Computed values

r2SCAN run on Mo3Al (space group #223), vacancy-assisted potassium migration, on Mo's site, paired with a vacancy of Mo finished: magnetic moment of K (at the transition state) = 0 μB, relaxation volume (at the transition state) = 10.3 Å³, shortest K-Mo distance (at the transition state) = 2.50 Å, shortest K-Al distance (at the transition state) = 2.77 Å